compound  symmetry  case  method  remark  ρ(300 K) [μΩ-cm]  expt.
LuAlSi2  P-3m1  -  r2SCAN  -  23.7  -
TiAlSi  Cmcm  at the lattice parameters of TiGaSi  PBEsol  -  22.0  -
MgLaPd2Ge2  P-3m1  -  PBEsol  doubtful  72.1  -
Hf2TaC3  I4/mmm  -  r2SCAN  -  16.5  -
Zr3AlCN  P-3m1  -  r2SCAN  -  63.6  -
Pt5CdP  P4/mmm  -  PBEsol  -  15.3  -
CaLi2In  Fm-3m  on the lattice of CaAu2In  r2SCAN  -  30.6  -
La2RuCuZn4  Amm2  -  r2SCAN  -  72.4  -
Ag  -  uniaxial strain ∥ [110]: -2%  r2SCAN  -  1.7  unstrained Ag (Fm-3m): resistivity = 1.6 μΩ cm (300 K)
MgHfCuZn  F-43m  -  r2SCAN  doubtful: two programs disagree under PBEsol  13.3  -
Hf3CuAl3Si2  P-62m  -  r2SCAN  doubtful  61.9  -
Y3GaN  Pm-3m  -  r2SCAN  -  27.1  -